Simulation summary

Q: What does DFT (PBEsol) give for trigonal Ga1 La3 Sn2 in #164 (remark: doubtful: the cell is unstable against strain in DFT)?
A: The elastic constant C11 is 61.50 GPa, the elastic constant C12 is 59.80 GPa, the elastic constant C13 is 44.51 GPa, the elastic constant C33 is 85.84 GPa and the elastic constant C44 is -9.92 GPa.